At the PET-OMat-S (machine-learned potential) level, tetragonal BaLaAlO4 in #107 shows a lowest optical phonon at the zone centre (negative if imaginary) of 104.9 cm⁻¹. At the HSE12s level, trigonal Nb3WAl2C2 in #156 shows a lowest optical phonon at the zone centre (negative if imaginary) of 80.18 cm⁻¹. At the SevenNet-0 (machine-learned potential) level, tetragonal Ca3ScPt4 in #123 shows a lowest optical phonon at the zone centre (negative if imaginary) of 32.45 cm⁻¹. At the PET-OMAD-S (machine-learned potential) level, PbGe3 in P3m1 shows a lowest optical phonon at the zone centre (negative if imaginary) of 13.82 cm⁻¹. According to GGA-PBEsol, tetragonal Pt3Ni4Cu in #139 has a lowest optical phonon at the zone centre (negative if imaginary) of 93.24 cm⁻¹. According to MACE-MPA-0 (machine-learned potential), rhombohedral Pb3CdSnS5 in #160 has a lowest optical phonon at the zone centre (negative if imaginary) of 28.29 cm⁻¹. At the rVV10 level, triclinic C20F18N4 in #2 shows a lowest optical phonon at the zone centre (negative if imaginary) of 33.70 cm⁻¹. At the GGA-PBEsol level, tetragonal LiZrPtIn in #129 shows a lowest optical phonon at the zone centre (negative if imaginary) of 54.55 cm⁻¹. At the MACE-MPA-0 (machine-learned potential) level, rhombohedral SrAl2PtO6 in #148 shows a lowest optical phonon at the zone centre (negative if imaginary) of 90.45 cm⁻¹. At the GGA-PBEsol level, Ti2InTe4 in P2/m shows a lowest optical phonon at the zone centre (negative if imaginary) of 41.88 cm⁻¹. According to SevenNet-0 (machine-learned potential), LaAuAl in P-6m2 has a lowest optical phonon at the zone centre (negative if imaginary) of 52.37 cm⁻¹. According to MACE-MPA-0 (machine-learned potential), orthorhombic Sc2Zn5Ga in #38 has a lowest optical phonon at the zone centre (negative if imaginary) of 57.75 cm⁻¹. According to rVV10, orthorhombic C5H10CdN4O4S2 in #19 has a lowest optical phonon at the zone centre (negative if imaginary) of 36.50 cm⁻¹. At the PET-OMat-S (machine-learned potential) level, monoclinic Zn4Sn2Te3Se3 in #12 shows a lowest optical phonon at the zone centre (negative if imaginary) of -107.5 cm⁻¹. According to LDA, hexagonal GeC in #194 (ε = -3.6% along [0001], all other strain components zero) has a lowest optical phonon at the zone centre (negative if imaginary) of 28.88 cm⁻¹. At the rVV10 level, cubic RuPtRhAl in #216 shows a lowest optical phonon at the zone centre (negative if imaginary) of 84.38 cm⁻¹. According to GGA-PBEsol, tetragonal Na2TlPTe4 in #121 (remark: doubtful: it relaxed to a cell whose proportions differ from the given one's by over 8%) has a lowest optical phonon at the zone centre (negative if imaginary) of -37.51 cm⁻¹, a mean electronic relative permittivity of 9.832 and a long-wavelength refractive index (mean over directions) of 3.136. According to rVV10, tetragonal NbRh2Fe in #123 has a lowest optical phonon at the zone centre (negative if imaginary) of 123.0 cm⁻¹. According to r2SCAN+D3(BJ), orthorhombic GeH3Cl in #36 has a lowest optical phonon at the zone centre (negative if imaginary) of 49.70 cm⁻¹. At the SevenNet-0 (machine-learned potential) level, rhombohedral W2ZnC in #166 (remark: doubtful: it relaxed to a cell whose proportions differ from the given one's by over 8%) shows a lowest optical phonon at the zone centre (negative if imaginary) of 74.73 cm⁻¹. At the PET-MAD-S 1.6 (machine-learned potential) level, monoclinic Ba3Ag2P4 in #12 shows a lowest optical phonon at the zone centre (negative if imaginary) of 57.40 cm⁻¹. According to MACE-MPA-0 (machine-learned potential), K2Zn2STeSe in Cm has a lowest optical phonon at the zone centre (negative if imaginary) of 42.52 cm⁻¹. At the GGA-PBEsol level, Ag3ClI2 in Imm2 shows a lowest optical phonon at the zone centre (negative if imaginary) of 21.15 cm⁻¹. According to SevenNet-0 (machine-learned potential), MoAu3 in I4/mmm has a lowest optical phonon at the zone centre (negative if imaginary) of 41.33 cm⁻¹.